DFT results

| crystal | symmetry | case | method | result |
|---|---|---|---|---|
| Al2InAs3 | Cmc21 | +1.5% uniaxial strain along [001] | DFT-HSE06 | first-shell In bond distance (max.) 2.657 angstrom; strain averaged over the two transverse directions -0.286 % |
| AgZnTaO4 | I-4 | - | DFT-HSE06 | density 5.824 g/cm3; ⟨d_NN⟩ 1.947 angstrom; cell length a 5.238 angstrom; c 8.693 angstrom; ⟨d_NN⟩ (Ta site, 4-fold coordination) 1.852 angstrom |